Y<sub>6</sub>PtSb<sub>2</sub> (space group P-62m) / r²SCAN+rVV10 / bulk modulus: 70 GPa
Cu<sub>2</sub>SO<sub>4</sub> (dicopper sulfate) (space group Fddd) / r²SCAN+rVV10 / bulk modulus: 72 GPa
Nb2WPd (space group Cmmm) / r²SCAN / bulk modulus: 221 GPa
SrMg<sub>2</sub>SnSi (space group I4mm) / r²SCAN / bulk modulus: 48 GPa
Ca3Ir4Al7 (space group C2/m) / r²SCAN / bulk modulus: 100 GPa
HfS<sub>2</sub> (hafnium(IV) sulfide) (space group P2<sub>1</sub>/m) / r²SCAN / bulk modulus: 86 GPa [experimental value: HfS2 (P-3m1): bulk modulus = 31.9 GPa]
BaSnB<sub>12</sub> (space group Fm-3m) / r²SCAN / bulk modulus: 153 GPa
Ni6AlGe (space group P4/mmm) / r²SCAN / bulk modulus: 209 GPa
AgSbSe2 (space group C2/c) / r²SCAN+rVV10 / bulk modulus: 26 GPa
Sr<sub>2</sub>ZnHfS<sub>5</sub> (space group Cmc2<sub>1</sub>) / r²SCAN / bulk modulus: 52 GPa
Ba<sub>2</sub>V<sub>2</sub>Te<sub>2</sub>O<sub>11</sub> (space group P2<sub>1</sub>/m) / r²SCAN / bulk modulus: 46 GPa
CaNi4Si2 (space group P42/mnm) / r²SCAN / bulk modulus: 152 GPa
NaIO<sub>2</sub>F<sub>2</sub> (space group Cmcm) / r²SCAN / bulk modulus: 32 GPa
Ca<sub>3</sub>ZnAl<sub>4</sub>O<sub>10</sub> (space group Pca2<sub>1</sub>) / r²SCAN / bulk modulus: 105 GPa
SrZnCl<sub>4</sub> (space group I4<sub>1</sub>/a) / r²SCAN+rVV10 / bulk modulus: 40 GPa
CaAgIn<sub>3</sub> (space group I4mm) / r²SCAN / bulk modulus: 53 GPa
C<sub>18</sub>H<sub>22</sub>CuN<sub>4</sub>O<sub>8</sub>S<sub>2</sub> (space group P-1) / r²SCAN+rVV10 / bulk modulus: 20 GPa
MgPtGa2 (space group Cmcm) / r²SCAN / bulk modulus: 106 GPa
La<sub>2</sub>RhIrB<sub>2</sub>N<sub>2</sub> (space group P-4m2) / r²SCAN / bulk modulus: 184 GPa
Ti<sub>3</sub>SnC (space group Cmcm) / r²SCAN / bulk modulus: 140 GPa
Nb4GaC2 (space group R-3m) / r²SCAN / bulk modulus: 201 GPa
Ba2Ca6Rh (space group Fm-3m) / r²SCAN / bulk modulus: 15 GPa
Hf<sub>6</sub>C<sub>5</sub>N (space group C2/m) / r²SCAN / bulk modulus: 253 GPa
Sc<sub>5</sub>Pd<sub>4</sub>Cu (space group P4/mmm) / r²SCAN / bulk modulus: 116 GPa